Simulation summary

We ran harmonic transition-state theory on rev-vdW-DF2 on the elementary step cyclo[CH2CHCHCH2CHCHCHCH]* → cyclo[CH2CHCHCHCHCHCHCH]* + H* on the Rh(100) surface (remark: this method missed its lab check on barriers) and found that its log10 k_fwd (s⁻¹) at 200 °C is 7.3, its log10 k_fwd (s⁻¹) at 300 °C is 8.3, its log10 k_fwd (s⁻¹) at 400 °C is 9.0, its log10 of the backward rate constant in site⁻¹ s⁻¹ at 300 °C and unit coverages is 2.9 and its log10 of the reactive sticking probability at 300 °C is 0.0.
We ran HSE06-D3(BJ)//r²SCAN+rVV10 on the reaction O-Sn(iPr)(NMe2)2* + H2O → O-Sn(iPr)(NMe2)(OH)* + HNMe2 (co-reactant's ligand exchange; following O-H* + Sn(iPr)(NMe2)3 → O-Sn(iPr)(NMe2)2* + HNMe2; the grafted Sn is bonded to one O and two OH of the surface) on hydroxyl-terminated β-Ga2O3(010), 5.8 terminal OH and 5.8 bridging OH per nm² (1.37 nm² cell) (remark: r2SCAN+rVV10 missed its lab check on barriers; a barrierless path may exist; a higher saddle may lie on the way; the barrier may be largely the molecule's release from another site; the reference surface relaxed to a lower form) and found that its forward reaction barrier from the adsorbed state is 0.91 eV, its E_TS relative to separated reactants is -0.03 eV and its energy barrier of the reverse surface reaction, from adsorbed products is 0.39 eV.
We ran r²SCAN+rVV10 on adsorbed B2H6 on clean Cu2O(111) (coverage 0.81 per nm², intact) (remark: not checked against measurements; at best metastable, as a reacted form is lower in r2SCAN+rVV10) and found that its ΔE_ads (negative means binding) is -0.79 eV.
When wurtzite GaN with Mg on 8.33% of the cation sites and Ge on 8.33% of the cation sites (stress-free, one quasi-random Ga40Mg4Ge4N48 cell, uniform polarization reversal through the layered hexagonal structure) is calculated with r²SCAN (remark: the same calculation in r2SCAN+rVV10 missed its lab check; real films switch at far lower fields), the homogeneous-switching coercive field from the path's steepest slope, forward is 40.3 MV/cm and the intrinsic E_c from the steepest slope of the path (backward) is 40.3 MV/cm.
When O interstitial near the amorphous ZrO2/amorphous SiO2 interface (0.8 Å into the amorphous ZrO2 from interface 1, bonded to 2 O at charge +2, bonded to 3 Zr at charge -2) is calculated with HISS (remark: one site in one model; a metastable level in HSE06; the defect moves or rebonds away from this site; its depth differs with its charge; the same calculation in HSE06 missed its lab check), the (+1/0) charge transition level above the a-ZrO2 VBM is 1.58 eV.
When the S–Sc complex (S_{C}–Sc_{Si}) in 4H-SiC [P6_3mc] (4H polytype, charge +1, C3v symmetry) is calculated with HSE06 at r²SCAN's lattice, the interatomic distance d_S–Si from the defect S, averaged over 3 adjacent Si atoms is 2.166 angstrom.
When a surface W atom (bonded to H and 10 W, and to 2 C of the adsorbate; 0.1 Å above the adsorbate-free surface's top heavy atom; one of 2 alike) beside the adsorbed product of the step ZnEt* → Zn* + Et* (earlier: ZnEt2 dissociates at its bond to Et) on bare W(110) slab (coverage 0.88 per nm²) is calculated with RPBE ΔSCF on r²SCAN+rVV10 geometries (remark: its lab check passed, but had no case like this; the product may have lower forms), the W 4f7/2 binding energy (referenced to the Fermi level, calibrated to one measured line) is 31.36 eV and the binding energy offset of the tungsten 4f7/2 photoemission peak from the substrate's own peak is -0.03 eV.
When an In atom (with a share of the trapped electrons; neighbours O at 2.09, 2.12, 2.14 and 2.60 Å; nearest metal Ga at 2.54 Å; 3.17 Å from the defect) at interstitial H (charge -1; as a hydroxyl; nearest metals Ga at 2.5 Å, In at 2.7 Å, Ga at 3.1 Å, In at 3.2 Å and Ga at 3.2 Å) in amorphous oxide of In and Ga in the atomic ratio 1:2 is calculated with r²SCAN (remark: such values missed their lab check, which had only other elements; a learned potential made the glass; the structure isn't a minimum in HSE06; metals trap two of the electrons, and in HSE06 such forms are almost never as stable as charge +1; includes a lasting rearrangement of the glass), the C_Q(¹¹⁵In) is 293 MHz and the quadrupolar asymmetry is 0.51.
We ran LDA on r²SCAN+rVV10 geometries on a shorted MIM capacitor with Ni(001) electrodes and a tetragonal (P42/nmc) ZrO2(100) dielectric (8 cation planes thick, clamped to the polar phase's lattice, pseudocubic indices, fourfold axis in the plane along the polar phase's long axis, fcc Ni strained to fit the film, abrupt single-domain model) (remark: not checked against measurements) and found that its magnitude of the out-of-plane electric field in the film is 0.0 MV/cm.
When a Zn atom (bonded to 4 O at 1.89 to 2.06 Å) in non-crystalline In–Ga–Zn oxide with [In]:[Ga]:[Zn] = 3:2:1 (defect-free, quenched sample 6) is calculated with HSE06 on r²SCAN geometries (remark: such values missed their lab check; a learned potential made the glass), the C_Q (e²qQ/h) of ⁶⁷Zn is -22.5 MHz.
When the entrance-channel complex of the gas-phase PtH(CH3)(CO)2 + AlH3 → PtH2(CO)2 + AlH2(CH3) exchange reaction (singlet) is calculated with PW6B95-D3(BJ)//ωB97X-D3(BJ) (remark: not checked against measurements), the 298 K enthalpy referenced to the isolated reactants is -47.0 kJ mol⁻¹.
When SiH2I2(ads) → SiHI2(ads) + H(ads) on Si-terminated NiSi2(111), PF3-precovered at 1.7 nm⁻² (1.15 nm² cell) is calculated with RPBE//rev-vdW-DF2 (remark: an adsorbed state may be short-lived; the reactant is unbound in this method, so this means little), the forward barrier E_a,fwd, referenced to the adsorbed reactant is 0.70 eV.